Simulation summary

| formula | symmetry | theory | remark | formation energy [eV per atom] |
|---|---|---|---|---|
| Ca₂O₂BrCl | #12 | MACE-MPA-0+D3(BJ) (machine-learned potential) | - | -2.4 |
| ZrTiAgIn | #99 | rSCAN | doubtful: it includes the strain energy of another functional's geometry | -0.1 |
| MgIn₃Sc₄Ni₂ | #38 | r²SCAN | - | -0.4 |
| TiAuAl₂ | #123 | vdW-DF-cx | - | -0.5 |
| Ti₃Te₅Se | #146 | optB88-vdW | - | -0.9 |
| Pb2SiGe3 | Cm | PET-OMAD-S (machine-learned potential) | - | 0.2 |
| CsIF₂ | #194 | HSE | - | -2.0 |
| Bi2InSe4Cl | C2/m | MS-PBEl | doubtful: it includes the strain energy of another functional's geometry | -0.4 |